Calculated properties

Tb3CuSiSe7 (P63, no. 173), P_Si | r2SCAN with HSE06 band edges | emission width at 300 K (hole capture at charge 0) 0.35 eV
Mg4P6N12S (I-43m, no. 217), H_i | r2SCAN with HSE06 band edges | emission width at 300 K (hole capture at charge -1) 0.91 eV